Task: estimate the TPSS result for a Mg2PCl(11-20) slab (#156) (7.9 Å film) (remark: doubtful: it includes the strain energy of another functional's geometry).
Answer: specific surface energy 0.59 J/m^2